Task: estimate the rVV10 result for an ultrathin sheet of NbMo3S8 (space group No. 8) (1-layer-thick film).
Answer: cleavage energy Ecl 0.50 J m-2

Q: What does r²SCAN+D3(BJ) give for an ultrathin sheet of Hf2TiSe2Te4 (space group No. 12) (1-layer-thick film)?
A: The cleavage energy Ecl is 0.34 J m-2.

Task: estimate the r²SCAN+D3(BJ) result for an ultrathin sheet of LiH2N (space group No. 15) (1-layer-thick film).
Answer: cleavage energy Ecl 0.30 J m-2

Task: estimate the HSE06+D3 result for a sheet of MgGeO3 (space group P21/m) (2 layers).
Answer: cleavage energy Ecl 0.37 J m-2

Q: What does PET-OMat-S+D3(BJ) (machine-learned potential) give for an ultrathin sheet of BiSbSe2Te (space group No. 160) (2-layer-thick film)?
A: The cleavage energy Ecl is 0.37 J m-2.

Task: estimate the r²SCAN+D3(BJ) result for an ultrathin sheet of SbAsO3 (space group No. 14) (1-layer-thick film).
Answer: cleavage energy Ecl 0.37 J m-2

Task: estimate the r²SCAN+D3(BJ) result for an ultrathin sheet of Sn3S4Se2 (space group No. 12) (2-layer-thick film).
Answer: cleavage energy Ecl 0.29 J m-2

Task: estimate the SevenNet-0+D3(BJ) (machine-learned potential) result for an ultrathin sheet of Pd2GeO6 (space group No. 12) (3-layer-thick film).
Answer: cleavage energy Ecl 0.24 J m-2

Q: What does r²SCAN+D3(BJ) give for an ultrathin sheet of InSiS3 (space group No. 162) (3-layer-thick film)?
A: The cleavage energy Ecl is 0.29 J m-2.

Q: What does rVV10 give for an ultrathin sheet of Hf2SSe3 (space group No. 11) (2-layer-thick film)?
A: The cleavage energy Ecl is 0.40 J m-2.

Q: What does rVV10 give for an ultrathin sheet of RhNi3Se8 (space group No. 164) (2-layer-thick film)?
A: The cleavage energy Ecl is 0.74 J m-2.

Q: What does PET-OMAD-S+D3(BJ) (machine-learned potential) give for an ultrathin sheet of Li2PdI6 (space group No. 162) (1-layer-thick film)?
A: The cleavage energy Ecl is 0.37 J m-2.